First-principles data

Q: What does r²SCAN give for Ti at the coincidence interface of Cu(111) with Ti(0001) (substituting on the most compressed Cu site, one solute atom per 0.66 nm², matched at 4:3 surface cells, rotated by 30°, Ti strained by -0.6% and -0.6%) (remark: not checked against measurements; an idealized interface, with no sites tried inside the Ti)?
A: The dopant or impurity segregation energy, bulk Cu substitutional site as zero (negative if trapped) is -0.02 eV.

Q: What does r²SCAN give for Al at the Σ9 (111)/(-1-15)[1-10] asymmetric tilt grain boundary in fcc Cu (substituting on the most open Cu site, one solute atom per 1.00 nm²) (remark: this method missed its lab check)?
A: The dopant or impurity segregation energy, bulk Cu substitutional site as zero (negative if trapped) is -0.16 eV.

Task: estimate the r²SCAN result for F at the Cu/β-Si3N4 coincidence phase boundary, (111) plane of Cu against (0001) plane of β-Si3N4 (substituting on the most compressed Cu site, one solute atom per 0.50 nm², matched at 9:1 surface cells, rotated by 0°, Si3N4 strained by -0.3% and -0.3%) (remark: not checked against measurements; an idealized interface, with no sites tried inside the Si3N4; the solute relaxes over 1 Å off that site).
Answer: dopant or impurity segregation energy, bulk Cu substitutional site as zero (negative if trapped) -0.26 eV

Task: estimate the r²SCAN result for Sn at the Cu/TiN coincidence phase boundary with (111) planes facing each other and Ti-terminated TiN (solute substitution for Cu at a distance of 1.1 Å from the interface plane, one solute per 0.66 nm², 4:3 surface-cell coincidence, 30° rotation, strain on TiN -2.4% and -2.4%) (remark: not checked against measurements; an idealized interface, with no sites tried inside the TiN).
Answer: dopant or impurity segregation energy, bulk Cu substitutional site as zero (negative if trapped) -0.36 eV

Q: What does r²SCAN give for Hf at the coincidence interface of Cu(111) with bcc Ta(110) (substituting on the most compressed Cu site, one solute atom per 0.78 nm², matched at 14:10 surface cells, rotated by 10.2°, Ta strained by 3.1% and -2.7%) (remark: not checked against measurements; an idealized interface, with no sites tried inside the Ta)?
A: The dopant or impurity segregation energy, bulk Cu substitutional site as zero (negative if trapped) is 0.06 eV.

Task: estimate the r²SCAN result for Ti at the coincidence-site interface formed by Cu(111) and wurtzite-type AlN(000-1) with N termination (solute substitution for Cu at a distance of 0.5 Å from the interface plane, one solute per 0.72 nm², 13:9 surface-cell coincidence, 13.9° rotation, strain on AlN -2.2% and -2.2%) (remark: not checked against measurements; an idealized interface, with no sites tried inside the AlN).
Answer: dopant or impurity segregation energy, bulk Cu substitutional site as zero (negative if trapped) -1.75 eV

Task: estimate the r²SCAN result for Ni segregant at the N-terminated Cu(111)/WC-type TaN(0001) coincidence interface (solute substitution for Cu at a distance of 2.9 Å from the interface plane, one solute per 0.66 nm², 4:3 surface-cell coincidence, 30° rotation, strain on TaN -0.6% and -0.6%) (remark: not checked against measurements; an idealized interface, with no sites tried inside the TaN).
Answer: dopant or impurity segregation energy, bulk Cu substitutional site as zero (negative if trapped) 0.03 eV

Task: estimate the r²SCAN result for Sn at the coincidence interface of Cu(111) with C-terminated 3C-SiC(-1-1-1) (one solute atom per 0.72 nm², matched at 13:9 surface cells, rotated by 13.9°, SiC strained by -1.4% and -1.4%) (remark: not checked against measurements; an idealized interface, with no sites tried inside the SiC).
Answer: impurity segregation energy from substitutional solution in bulk copper, energetically most favourable site (negative if bound) -0.30 eV